{"compound": "TaAs", "system": "film, in (100) orientation,, ~9 Å thick, outermost As replaced by Si", "method": "DFT-PBE", "density of states within about 0.2 eV of the Fermi energy [states/eV per atom]": 0.684}
{"compound": "Mn3Sn", "space_group": "#194", "system": "(0001) surface, d_slab = 4.2 Å", "method": "DFT-PBEsol", "density of states within about 0.2 eV of the Fermi energy [states/eV per atom]": 1.354, "spin polarisation of the electronic states near the Fermi level [%]": 11.12, "highest spin moment of any atom [μ_B]": 2.739}
{"compound": "ZnGeN2", "space_group": "#14", "system": "(0 1 0) surface, d_slab = 6.4 Å", "method": "DFT-PBEsol", "average distance from each atom to its closest neighbor [angstrom]": 1.841, "film thickness (nucleus to nucleus) [angstrom]": 4.888, "shortest nearest-neighbor distance [angstrom]": 1.746}
{"compound": "MgAg5Cd4", "space_group": "P4/mmm", "system": "Pd substituting for Ag (site 2 of 3), 10% Pd", "method": "DFT-PBEsol", "lattice parameter a [angstrom]": 3.307, "c-axis length [angstrom]": 16.34, "average distance from the impurity site to the 14 nearest atoms [angstrom]": 3.023, "volume change per atom [%]": -0.956}
{"compound": "InGaAlAs3", "space_group": "Imm2", "system": "(100) surface, 6.2 Å film", "method": "PBEsol+D3", "VBM depth below vacuum [eV]": 5.01}
{"compound": "SiO2", "space_group": "#20", "system": "(1 1 0) surface, d_slab = 4.3 Å", "method": "DFT-r2SCAN", "electron affinity (EA) [eV]": 2.39, "lab value": "SiO2 (amorphous): electron affinity 0.9 eV (300 K, approximate)"}
{"compound": "Mn3InC", "space_group": "#221", "method": "PET-OMat-S (machine-learned potential)", "bulk modulus [GPa]": 112}
{"compound": "ordered GaP0.6As0.4", "space_group": "#160", "system": "(11-20) surface, d_slab = 5.9 Å", "method": "revTPSS", "VBM depth below vacuum [eV]": 5.22}
{"compound": "In2CS", "space_group": "#160", "system": "Ge substitutional on In (4-fold site), substitution level 1/14", "method": "DFT-PBEsol", "remark": "doubtful", "M_tot per cell [μ_B]": 0.913}
{"compound": "ordered Sn0.25Ge1.75C", "space_group": "#8", "system": "Ga substitutional on C (site 2 of 4), Ga doping level: 12.5%", "method": "DFT-r2SCAN", "density of states within about 0.4 eV of the Fermi energy [states/eV per atom]": 0.099}
{"compound": "InGaAlBP4", "space_group": "#8", "method": "DFT-PBEsol", "volume [Å^3/atom]": 19.0}
{"compound": "ordered W0.75Mo0.25S2", "space_group": "#25", "system": "neutral S-on-W antisite defect (site 1 of 3), calculated in a cell of 24 atoms", "method": "r2SCAN+D3(BJ)", "mean outward displacement of first-shell atoms from the defect site [angstrom]": 0.025, "maximum displacement of a host atom from its unrelaxed position [angstrom]": 0.066}
{"compound": "GeSn3Si2N8", "space_group": "Pm", "method": "MACE-MPA-0 (machine-learned potential)", "Hill-averaged shear modulus G_H [GPa]": 48.30, "modulus of elasticity (Hill average) [GPa]": 130.2, "largest normal-mode wavenumber at the simulation cell's Brillouin-zone center [cm^-1]": 834.8, "mixing enthalpy with respect to Pm GeSi5N8 and Pm GeSn5N8 [meV atom⁻¹]": 41.46, "Poisson's ratio (Hill)": 0.348, "empirically predicted hardness H_V [GPa]": 7.293}
{"compound": "η-MgZn2", "space_group": "#194", "method": "DFT-PBEsol", "E_f [eV atom⁻¹]": -0.14, "lab value": "formation enthalpy -32.7 kJ/mol (MgZn2 type (C14), 298 K)"}
{"compound": "FePtNi6", "space_group": "#123", "system": "neutral Ni vacancy (next to 8 Ni and 4 Pt), calculated in a cell of 32 atoms", "method": "DFT-PBEsol", "density of states within about 0.4 eV of the Fermi energy [states/eV per atom]": 1.149, "spin polarisation of the electronic states near the Fermi level [%]": -54.74, "M_tot per cell [μ_B]": 28.25, "highest spin moment of any atom [μ_B]": 2.829}
{"compound": "Ca2FeO3Cl", "space_group": "P4/nmm", "method": "r2SCAN+rVV10", "net magnetic moment μ [μB/atom]": 0.67}
{"compound": "LaYO3", "space_group": "#8", "system": "neutral O vacancy (site 1 of 3), (10-10)-oriented, in-plane biaxial strain of +4.5%, supercell size 30 atoms", "method": "HSE06@PBE", "theoretical widest gap in the density of states around E_F [eV]": 3.631, "theoretical energy gap between occupied and unoccupied states [eV]": 1.933}
{"compound": "rock salt RbH", "space_group": "#225", "system": "(1 1 0) surface, d_slab = 4.2 Å", "method": "TPSS", "electron affinity (EA) [eV]": 0.71}
{"compound": "La3Y3TaNbO14", "space_group": "#1", "method": "DFT-r2SCAN", "volume [Å^3/atom]": 14.0}
{"compound": "Mo3S4SeTe", "space_group": "#8", "system": "free-standing 2D crystal, 3-layer slab", "method": "PBE+D3(BJ)", "remark": "doubtful", "VBM depth below vacuum [eV]": 4.22}
{"compound": "γ-SnF2", "space_group": "P41212", "system": "(001) surface, 6.1 Å film", "method": "DFT-r2SCAN", "remark": "doubtful: it includes the strain energy of another functional's geometry", "γ_surf [J/m^2]": 0.48}
{"compound": "ordered AlSe0.5S0.5", "system": "free-standing 2D crystal", "method": "DFT-r2SCAN", "VBM depth below vacuum [eV]": 6.25}
{"compound": "Sr2PdO3", "space_group": "#71", "system": "(0 1 0) surface, d_slab = 7.9 Å", "method": "DFT-r2SCAN", "VBM depth below vacuum [eV]": 3.39}
{"compound": "NiO", "space_group": "R-3m", "system": "neutral Ni vacancy, 28-atom cell", "method": "DFT-PBEsol", "mean outward displacement of first-shell atoms from the defect site [angstrom]": 0.176, "maximum displacement of a host atom from its unrelaxed position [angstrom]": 0.177}
{"compound": "Li2PdO2", "space_group": "#71", "system": "N substitutional on O, substitution level 1/18", "method": "DFT-r2SCAN", "M_tot per cell [μ_B]": 1, "highest spin moment of any atom [μ_B]": 0.434}
{"compound": "ordered Hf0.5Ti0.5O2", "space_group": "#119", "system": "(1 0 0) surface, d_slab = 7.8 Å", "method": "DFT (LDA)", "VBM depth below vacuum [eV]": 7.21}
{"compound": "W2Mo2S7Se", "space_group": "P3m1", "system": "V substituting for Mo (next to 3 S and 3 Se), 25% V", "method": "optB86b-vdW+U", "M_tot per cell [μ_B]": 0.961, "highest spin moment of any atom [μ_B]": 1.088}
{"compound": "WMoSi4", "space_group": "P21/m", "method": "DFT (LDA)", "remark": "doubtful: it includes the strain energy of another functional's geometry", "E_f [eV atom⁻¹]": -0.50}
{"compound": "SnSi2C3", "space_group": "#44", "system": "(1 0 0) surface, d_slab = 8.1 Å", "method": "DFT (LDA)", "electron affinity (EA) [eV]": 5.07}
{"compound": "L12 Fe3Pt", "space_group": "#221", "method": "DFT-PBE", "remark": "doubtful", "⟨v_F⟩ [10⁵ m/s]": 3.081}
{"compound": "ZrSn2GeO8", "space_group": "#6", "method": "DFT-PBEsol", "E_f [eV atom⁻¹]": -2.17}
{"compound": "1T-NbS2", "space_group": "#164", "system": "free-standing 2D crystal, 5-layer slab", "method": "PBE+D3(BJ)", "average distance from each atom to its closest neighbor [angstrom]": 2.470, "vertical height h between the lowest and highest atoms [angstrom]": 26.07, "average spacing between adjacent layers [angstrom]": 5.739}